Calculated properties

| Crystal | Space group | System | Method | Remark | Result |
|---|---|---|---|---|---|
| Ir3V3Ge2Si | No. 189 | - | r2SCAN | - | mass per unit volume 11.46 g cm⁻³; mean nearest-neighbour (NN) spacing 2.499 Å; lattice parameter along the a axis 6.387 Å; c lattice constant 3.704 Å; average V-site bond length (11 nearest neighbors) 2.800 Å |
| Au8Hf | No. 139 | - | HSE06 | doubtful: it includes the strain energy of another functional's geometry | formation energy -0.16 eV/atom |
| Cd2ZnSSe2 | Cmc21 | +2.4% uniaxial strain along [100] | Stillinger-Weber (force field) | - | volume 25.2 Å³ per atom |
| TiZrSr2O6 | No. 123 | - | revTPSS | doubtful | electron effective mass m* 0.68 mₑ |